## hexagonal ruthenium metal (Ru) (space group No. 194), fluorine diffusing interstitially, at the highest saddle for diffusion along [001], F next to 3 Ru
r²SCAN results
net Bader charge of fluorine: -0.70 e
volume of the F atom's Bader basin: 6.6 Å^3

## substrate-free Hf0.5Zr0.5O2 film with a thickness of 8 cation layers, cut parallel to the (011) plane of the polar Pca21 crystal, polar axis c, Hf and Zr in alternate planes, 1×2 cell, with 1 × (OH⁻ added on the positive face and H⁺ added on the negative face) per 75 Å² cell
r2SCAN on r2SCAN+rVV10 geometries results
remark: not checked against measurements; sensitive to the arrangement of H
vacuum level step across the film (positive-polarization side minus negative-polarization side): -0.64 eV

## surface reaction Al(CH3)2BrCl(ads) + TaBr4(ads) → Ta(CH3)Br4(ads) + Al(CH3)BrCl(ads) on Al-terminated Al3Ta(110)
rev-vdW-DF2 results
remark: this method puts whole depositions too far uphill
ΔE of reaction with adsorbates at infinite separation: 0.51 eV

## wurtzite GaN doped with 25% Sc on the cation sites, (0001) film at +3% biaxial strain, one quasi-random Ga36Sc12N48 cell, single domain
LDA results
remark: not checked against measurements
piezoelectric stress coefficient e33: 2.51 C/m2
piezoelectric stress coefficient e31: -0.38 C/m2
piezoelectric stress coefficient e15: -0.14 C/m2
effective piezoelectric stress coefficient e31,f of a clamped film: -1.73 C/m2

## non-crystalline Ga-Zn oxide of metal composition Ga:Zn = 5:1, Zn atom (bonded to 4 O; 3.34 Å from the defect) at an O vacancy holding one H (charge +1; as H on metal; the missing O was bonded to 3 Ga; nearest metals Ga at 2.0 Å, Ga at 2.4 Å, Ga at 2.5 Å, Ga at 3.1 Å and Zn at 3.5 Å)
HSE06 on r2SCAN geometries results
remark: such values missed their lab check; a learned potential made the glass
⁶⁷Zn NMR quadrupolar coupling parameter C_Q: 39.0 MHz

## F-atom loss on electron ionization of gaseous SiFBrI2 (products: SiBrI2⁺ + F + 2 e⁻)
r2SCAN-D4//ωB97X-D3(BJ) results
remark: not checked against measurements
0 K thermochemical threshold energy: 13.48 eV

## gas-phase reaction SbCl2(NEt2) → SbCl2 + NEt2
CCSD(T)//PBE0-D3(BJ) results
remark: not checked against measurements
BDE at 298 K: 238.9 kJ/mol

## magnesium-doped HfO2, antipolar orthorhombic phase (Pbca), 3.12% of cation sites doped, 1.56% of oxygen sites vacant as compensation, clamped to the polar phase's (001) plane at -3% biaxial strain, in its own lowest orientation, one quasi-random Hf31MgO63 cell
PBEsol results
remark: not checked against measurements
total energy difference with respect to the Pca2_1 ferroelectric film: -85.1 meV per formula unit

## F-atom loss on electron ionization of gaseous InFI2 (products: InI2⁺ + F + 2 e⁻)
r2SCAN-D4//ωB97X-D3(BJ) results
remark: not checked against measurements
0 K thermochemical threshold energy: 11.89 eV

## wurtzite AlN with Mg on 25% of the cation sites and Sn on 25% of the cation sites, stress-free, one quasi-random Al24Mg12Sn12N48 cell
r2SCAN+rVV10 results
ECN(N): 3.8
mean N bond length: 1.968 Å

## the gas-phase dissociation HCO → CH + O
PBE0-D3(BJ)//ωB97X-D3(BJ) results
remark: not checked against measurements
D_0: 8.38 eV

## reaction Ir(EtCp)(cod)(g) + 39/2 H2(g) → Ir(s) + 15 CH4(g), cod: 1,5-cyclooctadiene
r2SCAN+rVV10//rev-vdW-DF2 results
remark: this method missed its lab check, putting depositions too far uphill
electronic energy of reaction: -17.28 eV
Gibbs free energy of reaction at 200 °C and 1 bar partial pressure of each gas: -12.56 eV
Gibbs free energy of reaction at 300 °C and 1 bar partial pressure of each gas: -12.15 eV
Gibbs free energy of reaction at 400 °C and 1 bar partial pressure of each gas: -11.68 eV

## gas-phase silylation reaction RuCl4 + SiH4 → Ru(SiH3)Cl3 + HCl
ωB97M-V//ωB97X-D3(BJ) results
remark: not checked against measurements; a ground state's spin is unsure; a species has a lower, rearranged form
H(products) − H(reactants) at 298 K: -48.8 kJ/mol
ΔrG(100 °C, 1 bar): -59.7 kJ/mol
ΔrG(200 °C, 1 bar): -62.9 kJ/mol
ΔrG(300 °C, 1 bar): -66.3 kJ/mol
ΔrG(400 °C, 1 bar): -69.9 kJ/mol

## model SiOCH: methylated a-SiO2, 2.8 Si-CH3 nm⁻², 1.4 OH nm⁻², reaction O-H* + Ru(tmm)(CO)3 → O-Ru(CO)3(tmm·H)* (Ru(tmm)(CO)3 = tricarbonyl(trimethylenemethane)ruthenium) at a full inhibitor layer of tris(dimethylamino)(methyl)silane (bound by SiMe(NMe2)3 + H* → SiC5H15N2* + C2H7N; 0.7 per nm²), 1.45 nm² cell, gas at 10 Pa
transition-state theory on HSE06-D3(BJ)//r2SCAN+rVV10 results
remark: not checked against measurements; one patch of a glass that a learned potential made; the product can fall back, so it assumes a further step that takes 1 s; the slab may have a lower form; with estimated vibrations
log10 of the net turnover frequency in s⁻¹ at 150 °C, neglecting competing reactions: -18.8
log10 of the net turnover frequency in s⁻¹ at 250 °C, neglecting competing reactions: -17.9
log10 of the net turnover frequency in s⁻¹ at 350 °C, neglecting competing reactions: -17.2

## AlN(0001), with NH2 on three in four of the top Al atoms and NH3 on the rest, reaction N-H* + Ru(EtCp)2 → N-Ru(EtCp)* + EtCpH (Ru(EtCp)2 = bis(ethylcyclopentadienyl)ruthenium), 1.00 nm² cell
optB88-vdW//r2SCAN+rVV10 results
remark: not checked against measurements; the polar slab has an unscreened field
ΔE_rxn (separated reactants → separated products): 0.81 eV

## wurtzite GaN, (0001) film at +1% biaxial strain
G0W0@r2SCAN on r2SCAN+rVV10 geometries results
remark: the same calculation in HSE06 missed its lab check
calculated band gap: 3.5 eV